ordered AlP0.5Sb0.5 (R3m), (11-20) slab, 12.4 Å film by PBE+D3 → calculated smallest direct gap 1.104 eV
ordered Sb2Te1.5Se1.5 (Cm) by DFT (LDA) → V/N 28.3 Å³ per atom
TlIn2I3, sheet by PET-OMAD-S (machine-learned potential) → enthalpy of mixing from the two-dimensional end members InI and TlI of the same structure type -1.213 meV per atom
VCoSi (Pnma) by WC → DOS within ~0.4 eV of E_F 0.742 states/eV per atom
MoSiC2 (P63mc), (11-20) slab, 4.6 Å film by DFT-PBEsol → DOS within ~0.2 eV of E_F 0.324 states/eV per atom
rocksalt NbC (Fm-3m) by DFT-r2SCAN → formation enthalpy -0.70 eV/atom [measured: formation enthalpy -33.2 kcal/mol (298 K)]
WSSe (P-3m1), sheet, 2 layers by PBE+D3(BJ) → IP 4.48 eV
Li3Ti8O16 (P-4m2), neutral missing O atom (V_O) (site 2 of 4), 27-atom cell by GFN1-xTB (tight binding) → DOS within ~0.4 eV of E_F 0.557 states/eV per atom
L12 Fe3Pd, (111) slab, 8.5 Å film by r2SCAN+rVV10 → calculated bandgap 0.00 eV
B2CSe (R3m), P substituting for Se, 1 in 7 by DFT-PBE (remark: doubtful: the moment doesn't fit the electron count, so bands are partly filled on this k-mesh) → total magnetization of the cell 0.550 Bohr magnetons, largest on-site spin moment 0.031 Bohr magnetons
anhydrite-type NaO4Cl, (001) slab, 7.1 Å film by PET-OMat-S (machine-learned potential) → surface energy σ 0.12 J m-2
Al3In3P5As (P1) by DFT-PBE → mean nearest-neighbour (NN) distance of aluminum for a coordination number of 4 2.416 Å
CsAuI2Cl (I4/mmm) by DFT-PBE → harmonic average of the effective mass of holes over crystal directions 0.221 mₑ
tetragonal BaMoO4 by DFT-PBE → static ε_r 10.0 [measured: static permittivity 9.3 (ceramic, microwave frequency)]
PbWO4 (C2/c), neutral W on the Pb site (W_Pb), 24-atom cell by DFT-PBE → total magnetization of the cell 2 Bohr magnetons, largest on-site spin moment 1.597 Bohr magnetons
Al4N3P (Pm), neutral missing Al atom (V_Al) (site 3 of 4), under +1.5% of biaxial strain in the (001) plane (on the ordered crystal's own axes), 32-atom cell by DFT-PBE (remark: doubtful: the moment doesn't fit the electron count, so bands are partly filled on this k-mesh) → total magnetization of the cell 0.838 Bohr magnetons, largest on-site spin moment 0.172 Bohr magnetons